compound, symmetry, case, theory, energy relative to the Cm ordering with 50% unlike pairs [meV per atom]
monoclinic Sn2SSe3, Cm, "Cm chemical order, 46% hetero-pairs", rVV10, 0.216